Calculated properties

DFT-r2SCAN predicts that the (10-10) surface of Rh2Au3Zn4 (P-3m1) (11.1 Å film) has a WF of 4.69 eV. DFT-r2SCAN predicts that Ni4Pt7(100) surface (P-1, triclinic) (film 13.6 angstroms in thickness) (remark: doubtful) has a WF of 5.13 eV. r2SCAN+rVV10 predicts that NiRuW2(100) surface (I4/mmm, tetragonal) (film 5.7 angstroms in thickness) has a WF of 4.56 eV. As measured, CdTe (F-43m) has a work function of 5.7 eV. r2SCAN+SOC predicts that cadmium telluride(001) surface (Pmmn, orthorhombic) (film 13.8 angstroms in thickness) has a WF of 4.51 eV. DFT-HSE06 predicts that the (100) surface of Mg3Ag3Zn2 (Immm) (6.7 Å film) has a WF of 3.36 eV. DFT-r2SCAN predicts that PdRh5Y6(010) surface (Cmmm, orthorhombic) (film 14.4 angstroms in thickness) has a WF of 3.48 eV. DFT-PBEsol gives Ni3Pt(11-20) surface (R-3m, rhombohedral) (film 3.9 angstroms in thickness) a WF of 4.91 eV. DFT-PBEsol predicts that a (100) film of MgRh2Zn2 (about 14 Å thick (on the ordered crystal's own axes), with Cd for the outermost Zn) has a WF of 4.21 eV. DFT-HSE06 gives a (100)-cut slab of Cu3Pd (film thickness ~7 Å) a WF of 4.59 eV. SCAN gives lithium tantalate(010) surface (Cmcm, orthorhombic) (film 11.3 angstroms in thickness) a WF of 5.55 eV. DFT-HSE06 gives Cu3Ir(11-20) surface (R-3m, rhombohedral) (film 5.2 angstroms in thickness) a WF of 4.53 eV. DFT-r2SCAN predicts that Al5Ni3Pt2(110) surface (P4/mmm, tetragonal) (film 4.2 angstroms in thickness) has a WF of 4.92 eV. DFT-r2SCAN gives C6MoTa4V(110) surface (C2/m, monoclinic) (film 8.8 angstroms in thickness) a WF of 3.71 eV. DFT-HSE06 predicts that Pd3Pt4(010) surface (Immm, orthorhombic) (film 5.9 angstroms in thickness) has a WF of 5.56 eV. PBEsol+SOC gives AgAl2Ti(100) surface (I-4m2, tetragonal) (film 9.7 angstroms in thickness) a WF of 4.26 eV. vdW-DF3-opt1 predicts that aluminum arsenate(100) surface (Cmmm, orthorhombic) (film 12.0 angstroms in thickness) has a WF of 7.93 eV. r2SCAN+D3(BJ)-ATM predicts that Mo3NbV(001) surface (Cmcm, orthorhombic) (film 6.6 angstroms in thickness) has a WF of 4.67 eV. DFT-r2SCAN gives the (11-20) surface of CaYRh4Sn2 (P-6m2) (4.4 Å film) a WF of 3.71 eV. DFT-r2SCAN predicts that a (110) film of Mn2Fe3Co2 (about 11 Å thick (on the ordered crystal's own axes), with Ni for the outermost Co) (remark: doubtful) has a WF of 4.39 eV. DFT-HSE06 predicts that CaS2Y(11-20) surface (P63/mmc, hexagonal) (film 7.7 angstroms in thickness) has a WF of 2.53 eV. DFT-PBEsol gives Si(Ge) in a sheet of GeTaTe4 (1/6 substitution) a WF of 4.47 eV. PBEsol+SOC gives CoFePt2(100) surface (I4/mmm, tetragonal) (film 3.8 angstroms in thickness) a WF of 5.11 eV. DFT-PBEsol gives As2GdNi4(100) surface (P42/mnm, tetragonal) (film 7.2 angstroms in thickness) a WF of 4.66 eV. r2SCAN+rVV10 predicts that CaGa2PtRh(100) surface (P4/nmm, tetragonal) (film 4.2 angstroms in thickness) has a WF of 3.96 eV.